DFT results

According to DFT (r2SCAN), the (01-12) surface of Pd2SnSe3 [P-3m1] has a workfunction of 5.1 eV.